First-principles data

Formula & Symmetry & System & Functional & Calculated min. direct gap [eV] \\
\hline
Li7TaO6 & R3 & +1.5% shear strain between [0001] and [11-20] & DFT (r2SCAN) & 5.197 \\
monoclinic Sr$_3$Pb$_5$O$_8$ & Cm, monoclinic & - & hybrid DFT (HSE06) & 2.699 \\